Simulation summary

Task: estimate the r2SCAN+rVV10 result for Ru(0001) on top of NiGe(011).
Answer: film–substrate separation 1.94 Å

Task: estimate the HSE06 hybrid DFT result for a tetragonal AgInS2(110)/cubic ZnSe(110) junction (remark: not checked against measurements).
Answer: valence band discontinuity ΔE_v (positive if higher in AgInS2) -0.06 eV and conduction band discontinuity ΔE_c (positive if higher in AgInS2) -0.95 eV

Task: estimate the r2SCAN meta-GGA result for the ErZn12/CdZnTe2(001) interface.
Answer: interface energy 0.69 J/m2

Task: estimate the r2SCAN meta-GGA result for La3Ru on top of amorphous Al2O3 (remark: a learned potential made the glass).
Answer: work function of the metal surface exposed by separating the interface 2.577 eV

Q: What does r2SCAN meta-GGA give for Cl as an interstitial at the interface of MoSi2(110) on Si(001) (1.12×10¹⁴ per cm²) (remark: another sort of site lies lower; an idealized interface; this method failed its lab check)?
A: The n-type Schottky barrier Φ_Bn is 0.66 eV and the p-type Schottky barrier height is 0.12 eV.

Q: What does r2SCAN+rVV10 give for a hexagonal Ho(0001)/hexagonal WS2(0001) junction (remark: this method failed a lab check: work of separation)?
A: The work of interfacial separation is 1.50 J/m2.

Q: What does r2SCAN+rVV10 with HSE06 band edges give for fluorite-type PtIn2(111) on GaSe(0001) [P63/mmc] (remark: this method failed a lab check: a barrier's change between two metals on one substrate)?
A: The Schottky barrier to the conduction band is 0.41 eV and the Schottky barrier to the valence band is 1.38 eV.

Task: estimate the r2SCAN+rVV10 with HSE06 band edges result for cubic TiN(100) on zircon-type ZrSiO4(110) (remark: this method failed a lab check: a barrier's change between two metals on one substrate).
Answer: Schottky barrier to the conduction band 1.26 eV and Schottky barrier to the valence band 5.23 eV

Task: estimate the r2SCAN+rVV10 with HSE06 band edges result for tetragonal MoO2(100) on NaCl-type LiI(100) (remark: this method failed a lab check: a barrier's change between two metals on one substrate).
Answer: Schottky barrier to the conduction band 4.91 eV and Schottky barrier to the valence band 0.05 eV

Task: estimate the r2SCAN meta-GGA result for amorphous Ga0.9Sn0.1O1.55 on GaN (remark: a learned potential made the glass).
Answer: density of the dielectric 5.217 g/cm3 and electronic dielectric constant of the gate insulator 3.542

Q: What does r2SCAN+rVV10 give for P-6m2 WN(0001) on Fm-3m NiSi2(111)?
A: The work of interfacial separation is 4.16 J/m2, the minimum distance across the interface d_min is 2.39 Å and the Φ(WN) − Φ(NiSi2) is 0.59 eV.

Q: What does r2SCAN+rVV10 give for a tetragonal TiGa3(101)/trigonal Te(10-10) junction?
A: The minimum distance across the interface d_min is 2.50 Å and the interface dipole barrier is 0.05 eV.

Task: estimate the r2SCAN meta-GGA result for substitutional P on the Si site at the C49-TiSi2(010)/Si(001) interface (sheet concentration of 1.69×10¹⁴ atoms/cm²) (remark: the contact is strongly strained; an idealized interface; this method failed its lab check).
Answer: energy change on moving the impurity from the main interface site to a substitutional site in the silicon interior 1.68 eV, E(Si site, 6th atomic layer of Si) − E(main interface site) 1.53 eV, energy change on moving the impurity from the main interface site to a substitutional site in the third atomic layer of Si 1.19 eV, ΔE vs. main interface site (Si site, atomic layer 1 of Si) 0.79 eV, ΔE (Si-substitutional, 1st atomic layer of C49-TiSi2, vs. main interface site) 0.00 eV and site energy of the impurity at a bulk Si lattice site in C49-TiSi2 with respect to the main interface site 1.05 eV

Q: What does r2SCAN+rVV10 with HSE06 band edges give for Au(001) on top of LaScO3(001)?
A: The Schottky barrier to the conduction band is 3.20 eV.

Q: What does r2SCAN+rVV10 give for I-42m Cu2ZnGeS4(110) on F-43m AlSb(110)?
A: The work of interfacial separation is 0.87 J/m2, the minimum distance across the interface d_min is 2.31 Å and the interface dipole barrier is 0.43 eV.

Q: What does r2SCAN meta-GGA give for Pt on β-Ga2O3(010)?
A: The interface energy is 2.34 J/m2.

Q: What does r2SCAN meta-GGA give for Ru2Si on GaN(000-1)?
A: The interface energy is 1.91 J/m2.

Task: estimate the r2SCAN+rVV10 result for a body-centered cubic Mo(100)/cubic BaNbO3(100) junction.
Answer: work of interfacial separation 2.98 J/m2, minimum distance across the interface d_min 2.14 Å and Φ(Mo) − Φ(BaNbO3) 1.48 eV

Task: estimate the HSE06+SOC result for Si0.0625Ge0.84375Sn0.09375/Zn0.5625Cd0.4375S0.6875Se0.3125 on Ge(110).
Answer: valence band discontinuity ΔE_v (positive if higher in Si0.0625Ge0.84375Sn0.09375) 1.946 eV, calculated bandgap of Si0.0625Ge0.84375Sn0.09375 0.433 eV and calculated bandgap of Zn0.5625Cd0.4375S0.6875Se0.3125 2.290 eV

Task: estimate the r2SCAN+rVV10 result for monolayer phosphorene on VTe2.
Answer: rigid work of separation 0.313 J/m2, vertical separation d_z at the interface 3.57 Å, work function Φ of the contact 4.793 eV and change in E_vac after adding the 2D layer 0.100 eV

Q: What does r2SCAN+rVV10 with HSE06 band edges give for a rhombohedral NaTmS2(10-14)/tetragonal Cu2ZnSnSe4(001) junction (remark: 4f levels left out)?
A: The valence band discontinuity ΔE_v (positive if higher in NaTmS2) is -1.28 eV and the conduction band discontinuity ΔE_c (positive if higher in NaTmS2) is 1.12 eV.

Q: What does r2SCAN+rVV10 give for a cubic BaO(100)/half-Heusler TmNiSb(100) junction?
A: The work of interfacial separation is 1.18 J/m2, the minimum distance across the interface d_min is 1.81 Å and the interface dipole barrier is -2.60 eV.

Task: estimate the r2SCAN with HSE06 band edges result for the LaZn5/Ge(001) interface (remark: this method failed its lab check).
Answer: Schottky barrier to the conduction band 0.41 eV and Schottky barrier to the valence band 0.25 eV

Task: estimate the r2SCAN+rVV10 result for Pd(001) on top of Ta-terminated Ta2N(10−11).
Answer: film–substrate separation 1.34 Å